{"compound": "Zr3Si", "space_group": "P42/n", "system": "(100) surface, 10.9 Å film", "method": "r2SCAN+D3(BJ)", "average DOS within approximately ±0.2 eV of the Fermi level [states/eV per atom]": 1.015}